Computed values

tetragonal TaNbW2 (space group P4/mmm) was studied in r2SCAN (remark: metallic, and in good metals electrons carry most of the heat), where its K/μ equals 3.40, its longitudinal sound velocity vL equals 4.68 km/s, its transverse speed of sound equals 2.15 km/s, its average sound speed v_avg equals 2.43 km/s, its Debye temperature equals 282 K and its minimum lattice thermal conductivity equals 0.76 W m-1 K-1.